First-principles data

r2SCAN+rVV10 predicts that cubic ScAl₃(110)/cubic BeS(110) has a minimum distance across the interface d_min of 2.43 Å and an interface dipole potential step ΔV of -1.00 eV. r2SCAN+rVV10 gives P6/mmm TaB2(10-11) on Fm-3m MgO(100) a minimum distance across the interface d_min of 2.40 Å and an interface dipole potential step ΔV of 1.75 eV.